Crystal	Symmetry	Case	Theory	Volume [A^3/atom]
Ga6Ni5	Immm, No. 71	-	DFT-r2SCAN	13
RuAg4O5	P-1, No. 2	without spin polarization	DFT-r2SCAN	14
MoN2 (molybdenum dinitride)	R3m, No. 160	-	DFT-r2SCAN	12
TaFe3Se5	Pc, No. 7	-	r2SCAN+rVV10	24